intermediate of the gas-phase reaction Al(CH3CH(CH3)O)(CH3)2 + Si(NH2)(OSiH3)3 → Al(CH3)2(NH2) + Si(OSiH3)3(OCH(CH3)2), singlet, with both the old and the new bonds; second reactant: a molecular model of an amino group on oxide; surface modeled: silicon oxynitride / PW6B95-D3(BJ)//ωB97X-D3(BJ) (remark: not checked against measurements) / H_rel (298 K, separated reactants as zero): -119.4 kJ mol⁻¹
product complex for the gas-phase ligand-exchange reaction TiF4 + Zn(C2H5)2 → Ti(C2H5)F3 + Zn(C2H5)F, S = 0 / ωB97M-V//ωB97X-D3(BJ) (remark: not checked against measurements) / H_rel (298 K, separated reactants as zero): -35.7 kJ mol⁻¹
product complex of the gas-phase protolysis Rh(CH2CHCH2)3 + HN(CH3)2 → Rh(CH2CHCH2)2(N(CH3)2) + CH3CHCH2, S = 0 / PBE0-D3(BJ)//ωB97X-D3(BJ) (remark: not checked against measurements) / H_rel (298 K, separated reactants as zero): 46.5 kJ mol⁻¹
product complex of the gas-phase reaction HfCpCl3 + Si(OCH3)(OSiH3)3 → Hf(OSi(OSiH3)3)Cl3 + cyclo[CH(CH3)CHCHCHCH], singlet; second reactant: a molecular model of a methoxy group; surface modeled: silica / PBE0-D3(BJ)//ωB97X-D3(BJ) (remark: not checked against measurements) / H_rel (298 K, separated reactants as zero): -80.2 kJ mol⁻¹
pre-reactive complex for gas-phase ligand exchange between SiF4 and AlCl3 to form SiClF3 and AlCl2F, S = 0 / r²SCAN-D4//ωB97X-D3(BJ) (remark: not checked against measurements) / H_rel (298 K, separated reactants as zero): -31.5 kJ mol⁻¹
reactant complex of the gas-phase reaction Si(CH3)3(NHSi(CH3)3) + B(OH)(OSiH3)2 → Si(CH3)3(OB(OSiH3)2) + Si(CH3)3(NH2), singlet; second reactant: a molecular model of boron's hydroxyl; surface modeled: silica / r²SCAN-D4//ωB97X-D3(BJ) (remark: not checked against measurements) / H_rel (298 K, separated reactants as zero): -38.4 kJ mol⁻¹
product complex of the gas-phase reaction Al(CH3CH(CH3)O)(CH3)2 + SiF(OSiH3)3 → Al(CH3)2F + Si(OSiH3)3(OCH(CH3)2), singlet; second reactant: a molecular model of a fluoride; surface modeled: silica / r²SCAN-D4//ωB97X-D3(BJ) (remark: not checked against measurements) / H_rel (298 K, separated reactants as zero): -129.2 kJ mol⁻¹
product complex of the gas-phase ligand exchange Cu(acac)2 + Zn(C2H5)2 → Cu(C2H5)(acac) + Zn(C2H5)(acac), doublet; acac: acetylacetonate / PW6B95-D3(BJ)//ωB97X-D3(BJ) (remark: not checked against measurements) / H_rel (298 K, separated reactants as zero): -60.4 kJ mol⁻¹